First-principles data

According to revTPSS, In₄NAs₂P (space group P3m1, #156) has a computed E_g of 0.00 eV.
At the sX-LDA level, scheelite-type SrMoO₄ shows a computed E_g of 5.05 eV.
At the MS2 level, La₂PtAl₃ (space group R3̄m, #166) shows a computed E_g of 0.00 eV.
According to DD-RSH-CAM, Zn₂PtO₄ (space group Cmmm, #65) has a computed E_g of 4.45 eV.
According to HSE06, CaF2 (space group Fm-3m) (+1% biaxial strain in the (110) plane) has a computed E_g of 9.30 eV. Experimentally, unstrained CaF2 (Fm-3m) has a band gap of 12.0 eV (298 K).
According to WC, Sc₂CF₂ (space group P3̄m1, #164) has a computed E_g of 0.92 eV.
At the HSE06 level, Y₂GaAl (space group Fm3̄m, #225) shows a computed E_g of 0.00 eV.
At the r2SCAN level, CaLaAsS (space group R3m, #160) shows a computed E_g of 0.97 eV.
At the PBEsol level, TaAs₂ (space group P6₂22, #180) shows a computed E_g of 0.00 eV.
According to HSE06, Pb₅SSe₂Te₂ (space group I4mm, #107) has a computed E_g of 0.92 eV.
At the LDA level, AlB₂N₃ (space group Cm, #8) (-3% [100] uniaxial strain) shows a computed E_g of 2.57 eV.
According to HSE06, Zn₅S₄Te (space group R3m, #160) has a computed E_g of 1.18 eV.
According to r2SCAN, Sc₂CuSi₂ (space group P4/mbm, #127) has a computed E_g of 0.00 eV.
At the HSE06 level, K₂Al₂P₂S (space group C2/m, #12) shows a computed E_g of 2.88 eV.
According to r²SCANh, BeAl₂Te₂Se₂ (space group P1, #1) has a computed E_g of 2.85 eV.
According to r²SCAN0, MgS₂ (space group Pa3̄, #205) (biaxially strained by +1% in the (001) plane) (remark: doubtful: the step to a band edge, which was taken from another method's bands, may not hold here) has a computed E_g of 4.55 eV.